[LAK on r2SCAN geometries] amorphous indium-zinc oxide (1:2 In:Zn), O atom (bonded to 2 In and 2 Zn; to 1 In and 3 Zn without the defect; 2.48 Å from the defect) at an O vacancy (charge 0; the missing O was bonded to 1 In and 3 Zn; nearest metals Zn at 1.7 Å, Zn at 1.8 Å, In at 2.2 Å, Zn at 2.7 Å and In at 3.0 Å) (remark: such values missed their lab check; a learned potential made the glass; it may ionize in a larger cell; includes a lasting rearrangement of the glass): ¹⁷O quadrupolar coupling constant C_Q = -0.98 MHz
[r²SCAN] amorphous gallium-zinc oxide (1:2 Ga:Zn), O atom (neighbours Ga at 1.86 Å (which has 4 O), Zn at 2.02 Å (3 O), Zn at 2.03 Å (5 O), Zn at 2.15 Å (4 O); 2.67 Å from the defect) at an O vacancy (charge 0; the missing O was bonded to 1 Ga and 3 Zn; nearest metals Zn at 1.5 Å, Ga at 1.7 Å, Zn at 2.2 Å, Zn at 2.2 Å and Zn at 3.3 Å) (remark: such values missed their lab check; a learned potential made the glass): ¹⁷O quadrupolar coupling constant C_Q = 3.46 MHz, EFG asymmetry parameter η = 0.60
[r²SCAN] amorphous In-Ga-Zn oxide (In:Ga:Zn = 10:1:1), O atom (of a hydroxyl; neighbours Zn at 2.00 Å (which has 5 O), In at 2.26 Å (6 O), In at 2.33 Å (6 O); H at 0.979 Å; 0.98 Å from the defect) at an O vacancy holding two H (charge +2; as one H on metal and a hydroxyl; the missing O was bonded to 3 In and 1 Ga; nearest metals Ga at 1.8 Å, In at 2.2 Å, In at 2.5 Å, In at 2.8 Å and In at 3.6 Å) (remark: such values missed their lab check; a learned potential made the glass; includes a lasting rearrangement of the glass): ¹⁷O quadrupolar coupling constant C_Q = -6.46 MHz, EFG asymmetry parameter η = 0.07
[LAK on r2SCAN geometries] amorphous indium-zinc oxide (1:5 In:Zn), O atom (bonded to 4 Zn; 3.05 Å from the defect) at an O vacancy (charge +2; the missing O was bonded to 4 Zn; nearest metals Zn at 2.2 Å, Zn at 2.2 Å, Zn at 2.3 Å, Zn at 2.6 Å and In at 2.9 Å) (remark: such values missed their lab check; a learned potential made the glass): ¹⁷O quadrupolar coupling constant C_Q = 4.10 MHz
[LAK on r2SCAN geometries] InGaZnO₄ with an amorphous structure, O atom (bonded to 2 In, 1 Ga and 1 Zn; 2.85 Å from the defect) at an O vacancy (charge +2; the missing O was bonded to 2 Ga and 1 Zn; nearest metals Zn at 2.1 Å, Ga at 2.4 Å, Zn at 2.9 Å, Ga at 2.9 Å and In at 3.1 Å) (remark: such values missed their lab check; a learned potential made the glass): ¹⁷O quadrupolar coupling constant C_Q = 2.77 MHz
[LAK on r2SCAN geometries] amorphous In-Ga oxide (In:Ga = 2:1), O atom (bonded to 2 In and 2 Ga at 1.93 to 2.46 Å), defect-free, quenched sample 6 (remark: such values missed their lab check; a learned potential made the glass): ¹⁷O quadrupolar coupling constant C_Q = -4.27 MHz
[HSE06 on r2SCAN geometries] amorphous indium-gallium oxide (1:2 In:Ga), O atom (bonded to 3 Ga; 3.34 Å from the defect) at an O vacancy holding one H (charge +1; as H on metal; the missing O was bonded to 1 In and 3 Ga; nearest metals Ga at 1.9 Å, Ga at 1.9 Å, Ga at 2.2 Å, In at 2.3 Å and Ga at 3.4 Å) (remark: such values missed their lab check; a learned potential made the glass): ¹⁷O quadrupolar coupling constant C_Q = 4.72 MHz
[LAK on r2SCAN geometries] amorphous gallium-zinc oxide (2:1 Ga:Zn), O atom (bonded to 3 Ga; 3.05 Å from the defect) at interstitial H (charge +1; as a hydroxyl; nearest metals Ga at 2.4 Å, Ga at 2.6 Å, Zn at 2.6 Å, Ga at 2.6 Å and Zn at 3.2 Å) (remark: such values missed their lab check; a learned potential made the glass): ¹⁷O quadrupolar coupling constant C_Q = 4.00 MHz
[r²SCAN] Ga₂O₃ with an amorphous structure, O atom (bonded to 3 Ga; 3.23 Å from the defect) at an O vacancy (charge +2; the missing O was bonded to 3 Ga; nearest metals Ga at 1.9 Å, Ga at 1.9 Å, Ga at 2.0 Å, Ga at 3.1 Å and Ga at 3.2 Å) (remark: such values missed their lab check; a learned potential made the glass): ¹⁷O quadrupolar coupling constant C_Q = 5.64 MHz, EFG asymmetry parameter η = 0.28
[LAK on r2SCAN geometries] amorphous In-Zn oxide (In:Zn = 2:1), O atom (bonded to 3 In and 1 Zn at 1.98 to 2.22 Å), defect-free, quenched sample 8 (remark: such values missed their lab check; a learned potential made the glass): ¹⁷O quadrupolar coupling constant C_Q = -2.01 MHz
[HSE06 on r2SCAN geometries] amorphous In-Ga-Zn oxide (In:Ga:Zn = 3:2:1), O atom (bonded to 1 In and 2 Ga; 2.87 Å from the defect) at an O vacancy holding one H (charge -1; as H on metal; the missing O was bonded to 2 In and 2 Ga; nearest metals Ga at 1.6 Å, Ga at 1.7 Å, In at 2.5 Å, In at 2.9 Å and In at 3.5 Å) (remark: such values missed their lab check; a learned potential made the glass; metals trap two of the electrons, and in HSE06 such forms are almost never as stable as charge +1; includes a lasting rearrangement of the glass): ¹⁷O quadrupolar coupling constant C_Q = 4.64 MHz
[HSE06 on r2SCAN geometries] amorphous mixed oxide of indium, gallium and zinc in the atomic proportions 2:1:3, O atom (bonded to 1 In, 1 Ga and 2 Zn; 3.09 Å from the defect) at interstitial H (charge -1; as a hydroxyl; nearest metals Zn at 2.5 Å, Zn at 2.6 Å, In at 2.8 Å, Ga at 3.0 Å and In at 3.2 Å) (remark: such values missed their lab check; a learned potential made the glass; it may ionize in a larger cell; metals trap two of the electrons, and in HSE06 such forms are almost never as stable as charge +1; includes a lasting rearrangement of the glass; the sign means little, as η is near 1): ¹⁷O quadrupolar coupling constant C_Q = -2.19 MHz